Simulation summary

Measurements on undoped In2S3 (β, I41/amd) find a band gap of 2.1 eV (indirect). Calculations on a Sb-on-S substitution (site 2 of 3) in In2S3 in P1 (sublattice concentration 1/21) with r²SCAN+D3(BJ) yield a calculated widest gap near the Fermi level of 0.431 eV and a calculated gap between filled and empty levels of 0.419 eV. With PET-OMat-S (machine-learned potential), we obtain for a Cd-on-Tc substitution in B2 VTc (sublattice concentration 1/16) a substitution energy of 2.20 eV. With v2-sregTM, we obtain for NbPtGe in Pnma a density of states within about 0.4 eV of the Fermi level of 0.587 states/eV per atom. With HLE16, we obtain for B4P3As in I-42m a hole mass (harmonic mean over directions) of 0.282 m_e.